Simulation summary

GGA-PBEsol predicts that CsIBr [Cm] (remark: doubtful) has a hole mass (harmonic mean over directions) of 0.378 m_e. evGW0@r2SCAN predicts that NaBaTiBiO₆ [F4̄3m] (biaxially strained by +1% in the (001) plane) has a calculated smallest direct gap of 2.634 eV.